[r²SCAN ΔSCF on r²SCAN+rVV10 geometries] clean (111) surface of copper, surface Cu atom (bonded to 9 Cu, and to C of the adsorbate; 0.1 Å above the adsorbate-free surface's top heavy atom; one of 3 alike) beside the adsorbed product of the step Pt(MeCp)Me3 → Pt(MeCp)Me2* + Me*, coverage 1.14 per nm² (remark: its lab check passed, but had no case like this; the product may have lower forms): core-level Cu 2p3/2 binding energy (from the Fermi level, calibrated to one measured line) = 932.64 eV, core-level Cu 2p3/2 binding-energy shift (relative to the substrate's own line) = -0.16 eV, initial-state part of the Cu 2p3/2 shift (relative to the substrate's own line) = -0.19 eV, final-state (screening) part of the Cu 2p3/2 shift (relative to the substrate's own line) = 0.03 eV